Computed values

[r²SCAN+U] Tutton's salt Cs₂Ni(SO₄)₂·6H₂O: cesium electric field gradient (V_zz) = 3.22 ×10²¹ V/m², asymmetry parameter of the electric field gradient at Cs = 0.87, magnitude of e²qQ/h at the Cs site = 0.267 MHz, highest NQR transition frequency for Cs = 0.053 MHz, nickel electric field gradient (V_zz) = -2.32 ×10²¹ V/m², asymmetry parameter of the electric field gradient at Ni = 0.64
[r2SCAN] ScZrW4 (F-43m): scandium electric field gradient (V_zz) = 0.00 ×10²¹ V/m², zirconium electric field gradient (V_zz) = 0.00 ×10²¹ V/m², tungsten electric field gradient (V_zz) = -14.1 ×10²¹ V/m², asymmetry parameter of the electric field gradient at W = 0.00